We ran r2SCAN+D3(BJ) on TiSb₂O₆F₂ (P3̄) (remark: without LO-TO splitting) and found that its highest-frequency Γ mode without LO–TO splitting is 862 1/cm.